Crystal & Case & Functional & Remark & ²⁹Si isotropic hf coupling (A$_{xx}$ + A$_{yy}$ + A$_{zz}$)/3 [MHz] & ²⁹Si anisotropic hyperfine parameter b (with A∥ = a + 2b) [MHz] \\
\hline
Si & gallium–gallium defect pair (Ga$_\text{Si}$–Ga$_\text{Si}$), charge -1, spin 1/2, about D3d symmetry, nucleus: Si with 4 Si at 2.35 to 2.36 Å, 7.61 Å from the atom with the most spin, mean of 6 alike & PBEsol on HSE06 geometries & the isotropic part lacks core polarization & -2.56 & -1.15 \\